Simulation summary

Calculations on tetragonal La-Mn-Tl compound LaMnTl (P4/nmm, tetragonal) with r2SCAN with spin-orbit coupling, self-consistent yield a self-consistent anisotropy constant K in r2SCAN of 0.46 MJ/m³ and a self-consistent anisotropy energy per magnetic atom in r2SCAN of 0.234 meV.